1. transition state of the gas-phase reaction HfCpCl3 + cyclo[NHSiH2NHSiH2] → Hf(NHSiH2NHSiH2Cl)CpCl2, singlet path; second reactant: a molecular model of a silazane ring of two Si; surface modeled: silicon nitride: ωB97X-D3(BJ) length of the breaking Hf–Cl bond 2.68 Å, breaking-bond Hf-Cl MBO 0.42, length of the breaking Si–N bond 2.16 Å, breaking-bond Si-N MBO 0.49, d(Hf–N) of the forming bond 2.18 Å, Mayer bond order of the incipient Hf···N bond 0.67
2. transition state for the gas-phase reaction of HfCl4 with SiF(OH)(OSiH3)2 to give Hf(OSiF(OSiH3)2)Cl3 and HCl, singlet path; second reactant: a molecular model of a silanol beside a fluoride; surface modeled: silica: ωB97X-D3(BJ) (remark: another of the model's groups binds in the highest saddle, which may lie too low) length of the breaking Hf–Cl bond 2.70 Å, breaking-bond Hf-Cl MBO 0.47, length of the breaking H–O bond 1.41 Å, breaking-bond H-O MBO 0.22, d(Hf–O) of the forming bond 2.14 Å, Mayer bond order of the incipient Hf···O bond 0.62
3. gas-phase formation of Hf(CH3O)Cl3 and HCl from HfCl4 and CH3OH by protonolysis: ωB97X-D3(BJ) internuclear separation of the reacting Hf–Cl bond in the first reactant 2.31 Å, Mayer bond order of the reacting Hf-Cl bond in the first reactant 1.17, Hirshfeld charge of Hf in the first reactant 0.66 e, length of the reacting H–O bond in the second reactant 0.96 Å, Mayer bond index for the H-O bond that reacts in the second reactant 0.98
4. gaseous HfCl(OMe)3, name: chlorotrimethoxohafnium: ωB97X-D3(BJ) distance between the hafnium and chlorine atoms 2.384 Å, distance from the hafnium centre to a ligand oxygen atom 1.914 Å, ∠Cl–Hf–O 109 degrees, O–Hf–O angle 110 degrees